DFT results

* KYHfTiO₆ in F-43m, no. 216, lattice fixed to that of KLaHfTiO₆: DFT-r2SCAN (remark: doubtful) harmonic average of the effective mass of holes over crystal directions 1.250 m_e
* GeAsSe in Pnna: rev-vdW-DF2 computed band gap Eg 1.18 eV